We ran r²SCAN on orthorhombic PbBaO₃ (under uniaxial strain of -0.5% in the [100] direction) and found that its distance from O to its farthest first-shell neighbor is 2.178 Å and its mean transverse normal strain is 0.126 %.
We ran GGA-PBEsol on Ni₄ZrSrP₄ [C2/m] and found that its shortest Ni–X distance (X in the first shell) is 2.190 Å and its distance from Ni to its farthest first-shell neighbor is 2.353 Å.
When GeBiSbTe₄ [R-3m] is calculated with rVV10, the computed Eg^dir is 0.390 eV. When GeBiSbTe4 (R-3m) is measured, the band gap is 0.2 eV (trigonal).
We ran BLYP on a nanosheet of MoWS₄ and found that its ionization potential (IP) is 5.61 eV.
We ran MACE-MPA-0 (machine-learned potential) on Ge₃Sc₂Se₃Te₃ [C2/m] (under 0.5 GPa) and found that its atomic volume is 25.9 Å³/atom.
We ran GGA-PBEsol on ZrAl₂SrO₆ [P4/mmm] and found that its atomic volume is 10.0 Å³/atom.
When PdCoSi₂ [Pmc2₁] is calculated with LDA, the atomic volume is 12.7 Å³/atom.
We ran revPBE on Sn₃PbO₈ [Cmmm] and found that its lowest optical phonon frequency at Γ (imaginary shown as negative) is 12.56 1/cm.